Calculated properties

When MoTe2 (P63/mmc) is measured, the band gap is 1.0 eV (indirect, bulk). HSE06@PBE gives 3R-molybdenum(IV) telluride a calculated VBM–CBM gap of 1.1 eV.